Relaxed structures from a DFT study of these cases:
- Ti on Al's site with added H near the interface of amorphous Al2O3 on amorphous InGaZnO4
- Ti on Al's site near the interface of amorphous Al2O3 on amorphous InGaZnO4

They can include metastable forms and reference structures, such as a clean host or a free molecule. Learned potentials proposed many of the starting structures, and made any amorphous part.

A periodic cell (Al51Ga20HIn20O158TiZn20), relaxed in r2SCAN:
271
Lattice="11 0 0 0 11 0 0 0 25.6374" pbc="T T T"
O 7.577 9.479 0.24
O 0.275 9.908 0.24
Ga 8.281 3.732 0.314
In 2.566 3.948 0.499
Zn 6.884 0.242 0.63
Zn 3.551 0.529 0.669
O 5.71 7.183 0.658
Ga 5.693 5.299 1.09
O 8.968 5.311 1.077
In 10.947 6.13 1.149
In 3.582 7.515 1.076
O 1.39 7.704 1.115
In 9.411 9.082 1.093
O 5.853 3.221 1.176
O 3.837 5.389 1.314
O 3.081 2.195 1.627
O 9.053 2.649 1.625
Zn 10.961 2.878 1.639
O 3.352 9.785 1.57
O 0.392 0.957 1.751
Zn 1.477 9.623 1.834
O 0.919 4.456 2.175
O 5.768 0.279 2.272
Ga 5.823 2.084 2.565
O 9.675 7.503 2.551
O 8.849 10.528 2.584
O 6.418 5.552 2.875
Zn 8.467 5.765 2.945
O 4.354 7.705 3.093
Ga 10.425 0.282 3.153
Ga 2.884 2.002 3.425
In 4.347 9.883 3.444
Zn 8.862 2.821 3.543
O 0.455 9.696 3.514
O 1.125 6.707 3.702
O 7.167 2.007 3.839
O 4.632 2.662 3.89
Zn 5.043 4.673 4.004
Ga 1.374 4.86 3.956
Ga 10.784 7.941 3.98
O 2.947 0.328 4.128
O 1.673 2.987 4.348
O 9.334 4.519 4.262
Zn 2.94 7.114 4.293
In 6.088 7.333 4.319
In 7.508 10.898 4.277
O 6.102 9.405 4.439
O 10.11 1.434 4.551
O 3.246 5.172 4.551
Zn 1.667 10.148 5.039
O 7.966 6.91 5.071
O 3.043 8.82 5.163
Ga 5.767 2.373 5.507
O 6.218 4.185 5.55
Zn 0.126 2.889 5.629
O 8.84 10.082 5.7
O 10.72 8.079 5.779
O 0.859 4.862 5.871
O 6.689 0.897 6.041
In 8.296 4.988 5.985
O 5.107 6.802 6.144
In 2.815 3.993 6.324
O 4.166 2.276 6.558
Zn 0.35 6.49 6.741
In 8.76 8.212 6.706
In 9.863 0.501 6.779
O 0.924 10.697 6.755
In 3.947 8.278 6.975
Zn 2.774 0.878 7.096
O 1.518 2.487 7.145
O 9.742 2.615 7.08
Zn 5.662 5.372 7.405
O 9.465 6.242 7.406
O 4.227 10.381 7.362
O 1.825 7.612 7.633
O 7.45 4.449 7.838
In 6.447 10.816 7.777
O 7.062 8.782 7.86
Ga 0.868 9.212 7.892
O 3.991 4.478 7.988
O 8.47 0.403 8.411
Ga 4.418 2.7 8.503
O 6.077 1.878 8.646
In 8.091 2.574 8.558
O 10.179 8.889 8.562
In 0.281 3.058 8.745
O 3.328 1.184 9.12
Zn 8.563 5.561 9.051
O 4.238 8.306 9.095
Ga 3.903 10.207 9.248
O 5.956 6.084 9.318
O 1.99 9.744 9.343
O 10.947 1.062 9.359
O 9.523 3.875 9.645
Zn 2.295 7.602 9.621
In 6.341 8.124 9.704
O 5.684 10.408 9.934
Zn 1.627 0.515 10.04
O 1.614 3.864 10.098
Ga 10.03 7.959 10.186
O 8.367 7.072 10.317
In 9.395 0.227 10.445
O 4.564 3.401 10.354
Ga 4.751 5.258 10.407
O 0.554 7.007 10.515
Zn 6.062 1.414 10.584
O 7.988 1.784 10.663
O 3.23 6.368 10.795
Ga 2.908 2.953 11.135
O 9.752 9.396 11.402
O 2.128 1.385 11.654
In 9.281 3.141 11.674
In 1.335 5.384 11.682
O 3.386 9.296 11.791
Ga 4.239 7.482 12.016
O 5.941 8.445 11.995
O 5.429 5.915 12.088
Zn 7.56 6.302 12.068
O 5.066 1.193 12.193
Zn 5.047 10.288 12.209
O 10.14 1.217 12.39
O 7.919 4.486 12.407
O 2.867 4.152 12.5
O 10.759 4.298 12.505
Ga 0.915 1.268 13.002
Ga 9.829 8.92 13.215
Ga 2.283 9.091 13.292
Zn 4.329 4.841 13.449
O 8.327 7.728 13.402
O 3.231 7.379 13.533
O 0.533 8.138 13.472
Ga 5.801 1.894 13.678
O 7.651 2.036 13.728
Ga 6.69 8.492 13.807
O 1.44 10.716 13.829
O 5.743 3.688 14.033
Al 7.593 3.898 14.037
O 6.26 10.244 14.046
O 0.751 2.486 14.33
Al 10.966 4.139 14.283
O 1.234 5.44 14.257
H 9.702 5.84 14.513
O 9.557 10.04 14.639
In 9.252 1.16 14.798
O 9.283 3.53 14.872
O 7.317 5.475 14.941
Al 0.707 7.016 14.855
O 3.156 9.329 15.046
O 5.708 7.628 15.207
O 4.075 5.734 15.286
Al 3.687 7.6 15.338
O 5.228 1.414 15.406
Al 1.949 10.496 15.573
Al 6.179 10.948 15.673
O 2.954 3.428 15.752
Al 5.751 5.708 15.829
Ti 8.709 6.478 15.818
Al 2.362 5.122 15.87
O 10.356 7.448 15.905
O 2.046 7.016 15.992
Al 1.314 2.506 16.09
O 0.438 4.167 16.208
O 8.144 8.327 16.242
O 7.816 0.317 16.251
O 2.252 1.034 16.266
Al 9.826 9.15 16.266
Al 4.493 2.792 16.365
O 0.517 9.796 16.364
O 10.48 1.785 16.567
Al 9.726 3.475 16.727
O 5.661 4.13 16.766
O 5.537 9.768 16.78
Al 6.489 8.227 16.916
O 8.881 5.124 17.108
O 7.985 2.809 17.28
O 6.662 6.398 17.311
O 4.058 7.705 17.29
Al 7.205 4.345 17.604
O 2.46 5.202 17.709
O 2.764 10.216 17.714
Al 7.849 1.149 17.809
O 4.255 1.997 17.919
Al 4.216 9.35 17.857
Al 1.036 9.634 18.046
Al 2.627 1.089 18.133
O 1.49 2.568 18.053
Al 2.67 6.894 18.14
O 10.095 9.138 18.383
O 10.229 3.495 18.538
Al 1.119 4.319 18.531
O 1.336 7.994 18.538
O 6.425 0.528 18.646
Al 10.842 1.781 18.654
O 6.739 8.509 18.69
O 0.838 0.203 18.843
O 9.266 0.823 18.799
O 0.073 5.75 18.811
Al 7.189 6.795 19.124
Al 9.433 5.048 19.222
Al 10.676 7.444 19.192
O 7.449 4.78 19.302
O 8.927 6.849 19.28
Al 5.086 1.547 19.459
O 4.544 9.372 19.634
Al 9.454 10.287 19.628
O 3.406 6.755 19.819
Al 6.359 9.973 19.8
O 3.322 0.924 19.879
O 1.836 4.251 20.264
O 5.914 6.402 20.311
O 5.979 2.828 20.431
O 0.415 1.909 20.458
O 7.976 10.158 20.504
Al 0.949 0.195 20.719
Al 4.789 7.765 20.684
Al 6.116 4.647 20.78
O 2.068 9.771 20.84
O 5.546 0.382 20.882
O 9.741 4.738 20.942
Al 2.91 5.497 20.949
O 0.076 7.493 20.934
Al 3.744 10.511 20.933
O 10.436 10.32 21.052
Al 1.281 3.03 21.433
O 6.165 8.782 21.441
O 4.331 4.596 21.587
Al 1.642 8.17 21.729
Al 6.573 1.682 21.811
Al 0.026 5.81 21.788
O 3.588 8.192 21.982
O 1.795 6.281 22.085
Al 7.56 9.609 22.132
O 8.245 2.349 22.241
O 7.168 4.873 22.286
Al 8.853 4.202 22.389
O 0.974 0.444 22.533
O 2.665 2.466 22.476
O 0.42 3.986 22.616
O 3.838 10.93 22.747
Al 4.106 3.406 22.896
Al 10.585 10.222 22.859
O 6.961 0.105 22.997
O 9.033 9.078 22.987
O 5.589 2.447 23.103
O 9.777 5.96 23.084
Al 2.442 0.865 23.297
O 0.737 8.827 23.255
O 5.007 6.414 23.616
Al 4.133 7.887 23.614
Al 6.568 5.757 23.713
Al 5.323 10.817 23.719
Al 9.266 7.471 23.773
Al 8.694 1.723 23.859
O 9.978 0.521 24.179
O 9.3 3.546 24.192
O 7.567 7.165 24.195
O 5.355 9.112 24.236
Al 0.092 3.928 24.315
O 4.035 3.49 24.671
O 2.823 8.047 24.751
O 2.135 0.545 24.962
Al 5.696 2.667 25.001
Al 1.038 8.388 25.001
O 6.682 4.597 25.091
O 5.173 0.824 25.185
O 7.487 1.954 25.164
O 0.992 5.139 25.201
O 10.249 7.669 25.241
Al 6.556 8.225 25.207
O 0.548 2.569 25.344
Al 0.427 0.737 25.506

A periodic cell (Al51Ga20HIn20O158TiZn20), relaxed in r2SCAN:
271
Lattice="11 0 0 0 11 0 0 0 25.6374" pbc="T T T"
O 7.576 9.482 0.213
O 0.28 9.912 0.23
Ga 8.295 3.755 0.314
In 2.568 3.943 0.49
Zn 6.933 0.252 0.658
Zn 3.548 0.534 0.665
O 5.707 7.189 0.66
Ga 5.688 5.3 1.077
O 8.963 5.328 1.103
In 3.574 7.51 1.069
O 1.386 7.713 1.121
In 9.41 9.083 1.052
O 5.841 3.221 1.168
In 10.945 6.139 1.17
O 3.833 5.385 1.3
O 3.075 2.193 1.631
O 9.075 2.659 1.607
Zn 10.979 2.882 1.634
O 3.343 9.802 1.577
O 0.401 0.96 1.736
Zn 1.465 9.633 1.838
O 0.923 4.46 2.177
O 5.819 0.273 2.328
O 9.641 7.537 2.538
O 8.806 10.582 2.472
Ga 5.802 2.103 2.564
O 6.385 5.542 2.867
Zn 8.443 5.803 2.969
Ga 10.379 0.288 3.096
O 4.287 7.688 3.084
Ga 2.84 2.006 3.429
Zn 8.851 2.86 3.512
O 0.409 9.713 3.502
In 4.276 9.865 3.473
O 1.047 6.705 3.699
O 7.161 2.061 3.817
O 4.594 2.659 3.881
Zn 4.99 4.669 3.984
Ga 1.331 4.86 3.968
Ga 10.731 7.969 3.979
O 2.896 0.334 4.134
In 7.388 10.898 4.131
O 9.343 4.532 4.267
Zn 2.867 7.106 4.27
In 6.02 7.302 4.298
O 1.633 2.991 4.361
O 6.032 9.367 4.438
O 10.103 1.447 4.497
O 3.202 5.174 4.552
O 7.917 6.868 5.005
O 2.958 8.813 5.14
Zn 1.607 10.172 5.051
Ga 5.71 2.388 5.499
O 6.172 4.196 5.533
O 8.764 10.042 5.498
Zn 0.106 2.937 5.654
O 10.642 8.096 5.781
O 6.579 0.856 5.935
O 0.838 4.892 5.891
In 8.267 4.961 5.979
O 5.054 6.808 6.136
In 2.781 4.015 6.358
In 9.765 0.525 6.515
O 4.128 2.292 6.569
In 8.652 8.21 6.597
O 0.815 10.714 6.743
Zn 0.274 6.51 6.752
O 9.698 2.621 7.022
In 3.857 8.265 6.953
Zn 2.724 0.907 7.114
O 1.477 2.501 7.167
O 4.133 10.375 7.32
Zn 5.634 5.379 7.392
O 9.386 6.282 7.405
O 1.72 7.654 7.639
In 6.352 10.795 7.674
O 7.41 4.421 7.814
O 7.029 8.779 7.81
Ga 0.791 9.268 7.927
O 3.978 4.486 7.997
O 8.427 0.384 8.168
In 8.075 2.536 8.518
Ga 4.41 2.701 8.524
O 6.065 1.848 8.621
O 10.114 9.027 8.698
In 0.239 3.044 8.79
O 3.316 1.168 9.121
Zn 8.509 5.516 9.054
O 4.182 8.297 9.057
Ga 3.862 10.198 9.225
O 5.931 6.087 9.294
O 1.95 9.754 9.351
O 10.922 1.098 9.501
O 9.435 3.803 9.639
Zn 2.251 7.576 9.61
In 6.298 8.123 9.672
O 5.683 10.363 9.822
O 1.651 3.878 10.04
Zn 1.616 0.505 10.095
In 9.344 10.925 10.051
Ga 9.993 7.893 10.222
O 4.56 3.399 10.346
O 8.323 7.044 10.298
Ga 4.723 5.258 10.393
Zn 6.097 1.265 10.543
O 0.51 6.936 10.469
O 8.043 1.522 10.576
O 3.216 6.376 10.781
Ga 2.897 2.963 11.133
O 9.709 9.36 11.385
O 2.137 1.395 11.674
In 9.2 2.885 11.691
In 1.264 5.33 11.683
O 3.363 9.309 11.796
Zn 7.55 6.256 12.049
Ga 4.223 7.48 11.994
O 5.905 8.464 11.971
O 5.436 5.914 12.065
O 5.115 1.173 12.17
O 10.816 3.925 12.347
Zn 4.983 10.284 12.321
O 7.985 4.449 12.368
O 2.884 4.165 12.486
O 10.113 1.116 12.681
Ga 0.926 1.265 13.029
Ga 9.798 8.967 13.203
Ga 2.273 9.086 13.308
O 8.307 7.738 13.368
O 0.52 8.219 13.449
Zn 4.33 4.851 13.45
O 3.248 7.368 13.524
Ga 5.827 1.921 13.648
O 7.678 2.069 13.695
Ga 6.666 8.466 13.78
O 0.965 5.531 13.862
O 1.526 10.739 13.858
O 5.765 3.708 14.012
Al 7.633 3.919 14.013
O 6.238 10.219 14.045
Al 0.015 4.047 14.135
O 0.915 2.508 14.337
H 9.595 5.93 14.443
In 9.296 1.139 14.748
Al 0.659 6.989 14.743
O 9.562 10.011 14.674
O 9.357 3.569 14.841
O 7.335 5.46 14.944
O 3.147 9.277 15.084
O 5.727 7.612 15.218
O 4.098 5.713 15.316
Al 3.657 7.548 15.334
O 5.261 1.416 15.379
Al 1.984 10.497 15.592
Al 6.195 10.942 15.663
O 3.031 3.432 15.799
Al 5.78 5.703 15.831
Ti 8.728 6.494 15.803
O 2.005 6.869 15.857
O 10.384 7.433 15.883
Al 2.413 5.086 16.021
Al 1.389 2.524 16.082
O 0.583 4.255 16.11
O 7.829 0.345 16.217
O 2.3 1.035 16.29
O 8.179 8.336 16.256
Al 9.87 9.13 16.257
Al 4.566 2.779 16.371
O 0.546 9.801 16.38
O 10.558 1.842 16.544
Al 9.8 3.521 16.679
O 5.713 4.121 16.772
O 5.557 9.758 16.782
Al 6.532 8.23 16.906
O 8.933 5.141 17.106
O 8.054 2.824 17.257
O 6.682 6.4 17.317
O 4.002 7.687 17.295
Al 7.264 4.35 17.589
O 2.796 10.219 17.736
Al 7.887 1.164 17.777
O 2.513 5.214 17.814
O 4.309 1.987 17.922
Al 4.233 9.331 17.851
Al 2.671 1.096 18.137
O 1.546 2.594 18.06
Al 1.069 9.64 18.057
Al 2.716 6.892 18.267
O 10.137 9.136 18.403
O 10.299 3.525 18.506
O 1.37 7.994 18.544
O 6.475 0.537 18.64
Al 10.883 1.794 18.611
Al 1.154 4.318 18.608
O 6.763 8.509 18.687
O 0.871 0.219 18.837
O 9.308 0.829 18.761
O 0.118 5.763 18.848
Al 7.216 6.795 19.118
Al 9.466 5.059 19.211
Al 10.7 7.457 19.204
O 7.485 4.778 19.296
O 8.956 6.854 19.285
Al 5.13 1.544 19.46
O 4.574 9.363 19.636
Al 9.482 10.304 19.619
Al 6.391 9.978 19.784
O 3.357 0.933 19.886
O 3.442 6.76 19.902
O 1.861 4.262 20.324
O 5.947 6.402 20.315
O 0.435 1.927 20.441
O 6.01 2.828 20.441
O 8.005 10.168 20.497
Al 0.971 0.214 20.708
Al 4.837 7.774 20.719
Al 6.153 4.646 20.776
O 2.088 9.784 20.84
O 5.582 0.377 20.875
O 9.769 4.736 20.934
O 0.109 7.503 20.946
Al 3.771 10.511 20.931
Al 2.941 5.496 21.021
O 10.459 10.339 21.047
Al 1.286 3.02 21.46
O 6.204 8.781 21.451
O 4.369 4.591 21.613
Al 1.666 8.188 21.742
Al 6.602 1.679 21.814
Al 0.049 5.816 21.787
O 3.613 8.226 21.996
O 1.813 6.295 22.128
Al 7.59 9.623 22.128
O 8.271 2.355 22.248
O 7.193 4.873 22.288
Al 8.882 4.211 22.387
O 0.99 0.47 22.524
O 2.682 2.47 22.487
O 0.42 3.985 22.629
O 3.867 10.945 22.748
Al 4.134 3.389 22.903
Al 10.606 10.238 22.851
O 6.986 0.109 23.001
O 9.059 9.086 22.982
O 5.609 2.425 23.113
O 9.786 5.963 23.072
Al 2.462 0.864 23.293
O 0.762 8.853 23.257
O 5.025 6.431 23.611
Al 4.143 7.901 23.625
Al 6.582 5.76 23.708
Al 5.347 10.828 23.731
Al 9.275 7.474 23.762
Al 8.708 1.732 23.868
O 9.997 0.534 24.177
O 9.311 3.557 24.206
O 7.579 7.168 24.192
O 5.357 9.122 24.242
Al 0.1 3.939 24.327
O 4.051 3.482 24.674
O 2.826 8.046 24.756
O 2.145 0.539 24.954
Al 5.709 2.655 25.01
Al 1.043 8.393 25
O 6.693 4.607 25.094
O 5.192 0.817 25.212
O 7.5 1.957 25.172
O 0.991 5.153 25.213
O 10.263 7.666 25.227
Al 6.555 8.224 25.2
O 0.579 2.577 25.34
Al 0.44 0.742 25.496

A periodic cell (Al51Ga20HIn20O158TiZn20, charge +1, net moment 1 μB), relaxed in r2SCAN:
271
Lattice="11 0 0 0 11 0 0 0 25.6374" pbc="T T T"
O 7.57 9.498 0.209
O 0.275 9.928 0.231
Ga 8.287 3.772 0.315
In 2.564 3.95 0.51
O 5.686 7.192 0.638
Zn 6.955 0.272 0.684
Zn 3.548 0.543 0.675
In 9.406 9.1 1.046
Ga 5.681 5.307 1.08
O 8.958 5.348 1.09
In 3.563 7.521 1.082
O 1.381 7.732 1.132
O 5.846 3.237 1.171
In 10.945 6.15 1.172
O 3.828 5.393 1.317
O 9.077 2.672 1.594
Zn 10.98 2.901 1.644
O 3.338 9.825 1.603
O 0.407 0.978 1.738
O 3.094 2.198 1.654
Zn 1.458 9.655 1.838
O 0.94 4.475 2.177
O 5.825 0.298 2.35
O 8.789 10.623 2.439
O 9.647 7.56 2.526
Ga 5.783 2.131 2.574
O 6.38 5.552 2.864
Zn 8.441 5.834 2.953
Ga 10.364 0.31 3.083
O 4.278 7.699 3.095
Ga 2.838 2.013 3.449
Zn 8.848 2.883 3.497
O 0.405 9.743 3.5
In 4.256 9.88 3.506
O 1.034 6.71 3.719
O 7.148 2.112 3.828
O 4.587 2.69 3.908
Zn 4.982 4.698 3.982
Ga 1.332 4.867 3.98
Ga 10.731 7.998 3.966
In 7.355 10.922 4.099
O 2.912 0.367 4.221
O 9.385 4.554 4.231
Zn 2.85 7.126 4.268
In 6.013 7.316 4.3
O 1.63 3.009 4.36
O 10.102 1.481 4.48
O 6.015 9.381 4.464
O 3.209 5.2 4.6
O 7.934 6.882 4.95
Zn 1.584 10.176 5.068
O 2.95 8.824 5.155
O 8.751 10.059 5.432
Ga 5.732 2.43 5.494
O 6.182 4.238 5.551
Zn 0.144 2.941 5.66
O 10.667 8.163 5.774
O 6.567 0.883 5.93
O 0.861 4.902 5.92
In 8.305 4.982 5.931
O 5.101 6.811 6.181
In 9.753 0.537 6.446
In 2.804 4.081 6.422
In 8.645 8.23 6.52
O 4.169 2.392 6.639
Zn 0.309 6.553 6.707
O 0.805 10.75 6.768
O 9.753 2.628 7.045
In 3.861 8.258 6.957
Zn 2.773 0.905 7.078
O 1.54 2.516 7.185
O 9.427 6.319 7.322
O 4.163 10.36 7.346
Zn 5.723 5.354 7.354
O 1.718 7.682 7.635
In 6.352 10.799 7.648
O 7.479 4.471 7.809
O 7.053 8.8 7.77
Ga 0.765 9.287 7.921
O 8.431 0.421 8.119
O 4.032 4.564 8.146
In 8.086 2.56 8.486
Ga 4.4 2.648 8.584
O 6.08 1.855 8.66
In 0.246 3.011 8.768
O 10.116 9.059 8.769
Zn 8.723 5.559 8.966
O 3.321 1.112 9.11
O 4.233 8.247 9.068
Ga 3.88 10.147 9.256
O 1.95 9.725 9.374
O 5.99 6.009 9.454
Zn 2.128 7.625 9.605
In 6.362 8.125 9.62
O 10.924 1.171 9.71
O 9.457 3.828 9.655
O 5.703 10.329 9.878
O 1.646 3.891 10.032
In 9.357 10.867 9.951
Zn 1.652 0.51 10.087
Ga 4.399 5.235 10.057
O 8.303 7.049 10.254
Ga 9.944 7.943 10.345
O 4.471 3.372 10.394
O 0.398 6.878 10.42
Zn 6.135 1.236 10.539
O 8.079 1.489 10.57
O 3.058 6.382 10.716
Ga 2.843 3.004 11.211
Zn 7.022 5.663 11.255
O 9.762 9.431 11.468
In 9.17 2.852 11.637
In 1.11 5.287 11.594
O 2.227 1.366 11.704
O 3.477 9.3 11.733
O 5.199 5.751 11.933
Ga 4.227 7.403 11.892
O 5.977 8.315 11.999
O 5.224 1.113 12.197
Zn 5.166 10.208 12.22
O 10.965 3.436 12.341
O 8.095 4.549 12.348
O 2.674 4.186 12.605
O 10.182 0.786 12.839
Ga 0.933 1.438 12.961
H 8.372 6.784 13.185
Ga 10.509 9.87 13.167
Ga 2.435 9.104 13.261
Zn 4.271 4.799 13.411
O 0.673 8.36 13.366
O 3.34 7.365 13.479
Ga 5.901 1.922 13.644
O 0.31 5.649 13.569
O 7.782 2.115 13.689
Ga 6.635 8.339 13.776
O 1.419 10.727 13.792
O 5.809 3.723 13.914
O 8.295 7.483 13.854
Al 7.667 3.965 13.979
Al 0.026 3.987 14.115
O 6.297 10.114 14.063
O 0.927 2.474 14.405
Al 0.601 7.043 14.549
O 9.565 9.991 14.745
O 9.369 3.761 14.825
In 9.267 1.109 14.873
O 7.316 5.402 15.024
O 3.158 9.285 15.053
O 4.076 5.679 15.319
Al 3.627 7.514 15.298
O 5.714 7.569 15.276
O 5.291 1.411 15.357
O 1.942 6.774 15.622
Al 1.95 10.471 15.55
Al 6.17 10.895 15.649
O 10.263 7.31 15.7
O 3.046 3.406 15.833
Al 5.736 5.67 15.855
Ti 8.556 6.574 15.867
O 0.629 4.287 16.016
Al 1.404 2.522 16.114
Al 2.416 5.066 16.053
O 7.776 0.34 16.241
Al 9.895 9.052 16.239
O 2.251 0.992 16.292
Al 4.569 2.736 16.398
O 8.176 8.335 16.408
O 0.583 9.668 16.356
O 10.52 1.891 16.523
Al 9.796 3.586 16.662
O 5.691 4.102 16.8
O 5.515 9.745 16.795
Al 6.472 8.227 16.948
O 8.925 5.179 17.105
O 8.055 2.828 17.226
O 6.714 6.391 17.303
O 3.925 7.67 17.28
Al 7.263 4.344 17.592
Al 7.851 1.175 17.794
O 2.478 5.242 17.822
O 2.776 10.204 17.755
O 4.284 1.935 17.927
Al 4.199 9.309 17.875
O 1.529 2.604 18.047
Al 1.064 9.621 18.066
Al 2.638 1.062 18.153
Al 2.719 6.884 18.354
O 10.148 9.126 18.396
O 10.295 3.548 18.484
Al 10.857 1.81 18.624
O 1.363 7.973 18.554
O 6.454 0.53 18.653
O 9.293 0.834 18.748
Al 1.148 4.323 18.657
O 6.708 8.478 18.711
O 0.851 0.228 18.808
O 0.107 5.764 18.873
Al 9.455 5.066 19.24
Al 7.214 6.785 19.161
Al 10.696 7.455 19.243
O 7.489 4.777 19.294
O 8.949 6.865 19.312
Al 5.101 1.523 19.484
O 4.549 9.343 19.65
Al 9.471 10.306 19.611
Al 6.365 9.969 19.808
O 3.319 0.916 19.907
O 3.451 6.74 19.951
O 1.867 4.258 20.344
O 5.936 6.38 20.329
O 0.428 1.941 20.425
O 5.998 2.815 20.44
O 7.995 10.153 20.484
Al 0.967 0.222 20.698
Al 6.131 4.626 20.805
Al 4.842 7.764 20.761
O 2.056 9.773 20.823
O 5.557 0.361 20.883
O 9.766 4.726 20.949
O 0.103 7.5 20.972
O 10.448 10.357 21.036
Al 3.744 10.482 20.958
Al 2.938 5.484 21.076
Al 1.279 3.009 21.48
O 6.209 8.773 21.451
O 4.365 4.571 21.632
Al 6.596 1.668 21.827
Al 0.047 5.81 21.821
Al 1.654 8.198 21.767
O 3.604 8.27 22.004
Al 7.591 9.623 22.132
O 1.812 6.306 22.155
O 8.261 2.356 22.25
O 7.181 4.873 22.295
Al 8.867 4.215 22.404
O 0.988 0.491 22.506
O 2.676 2.472 22.498
O 0.43 4 22.638
O 3.855 10.946 22.76
Al 4.128 3.377 22.927
Al 10.601 10.256 22.851
O 6.975 0.107 22.992
O 9.062 9.092 22.977
O 5.6 2.412 23.121
O 9.768 5.966 23.08
Al 2.454 0.867 23.303
O 0.764 8.88 23.262
O 5.014 6.452 23.554
Al 4.134 7.922 23.636
Al 6.568 5.776 23.709
Al 5.341 10.841 23.746
Al 9.265 7.482 23.769
Al 8.712 1.747 23.875
O 10 0.546 24.169
O 9.312 3.564 24.202
O 7.565 7.186 24.187
O 5.351 9.134 24.244
Al 0.101 3.95 24.338
O 4.049 3.484 24.69
O 2.818 8.057 24.763
O 2.14 0.545 24.961
Al 5.709 2.657 25.022
Al 1.036 8.409 25.009
O 6.682 4.619 25.088
O 5.194 0.824 25.228
O 7.499 1.967 25.171
O 0.991 5.167 25.215
O 10.264 7.679 25.221
Al 6.549 8.241 25.205
O 0.582 2.588 25.343
Al 0.438 0.756 25.506
